* tetragonal lead molybdenum tungsten oxide (Pb2MoWO8) [I-4]: DFT (PBE) volume 15.6 Å3/atom
* monoclinic Bi2Sb4Te9 [C2/m]: PET-OMat-S+D3(BJ) (machine-learned potential) volume 32.7 Å3/atom